DFT results

Crystal  Symmetry  Case  Functional  Result
cubic Lu₄MgHgS₈  No. 216  -  SevenNet-l3i5 (machine-learned potential)  aggregate shear-wave velocity VS 2.030 km s⁻¹; θD^el 234.4 K
monoclinic Co₃Ni₂Si₁₀  No. 12  substitutional aluminum on the silicon site (Al_Si) (next to 2 Co and 2 Ni), 3.33% Al  DFT-PBE  unit cell dimension a 12.61 Å; unit cell dimension b 3.800 Å; lattice parameter c 9.354 Å; average distance from the impurity site to the 4 nearest atoms 2.396 Å; atomic volume change ΔΩ/Ω0 0.509 %
orthorhombic Ba₂ZrTiO₆  No. 38  neutral zirconium-on-barium antisite defect (Zr_Ba), 30-atom cell, from the pure elements  DFT-PBEsol  ΔEf 2.7 eV
monoclinic Fe₃Ni₂ (100) surface  No. 12  11.6 Å film  DFT-PBEsol  net spin moment 1.9 μB per atom